Computed values

compound  symmetry  theory  ρλ product along the least favorable axis [×10⁻¹⁶ Ω m²]
Ta2PtCu  Pmm2  DFT-r2SCAN  30.2